DFT results

formula	functional	remark	activation barrier from the separately adsorbed reactants [eV]
reaction Ni(CH2CHCH2)(Cp)* + H* → Ni(CH2CHCH2)* + CpH* on Al/Ni-terminated NiAl(110)	RPBE//rev-vdW-DF2	the path may rise further; only an estimate, as no saddle converged	2.22
*CH₂CCH₂ + *O → *CH₂CCH + *OH on Mo(111)	r2SCAN+rVV10//rev-vdW-DF2	the same calculation in rev-vdW-DF2 missed its lab check	1.08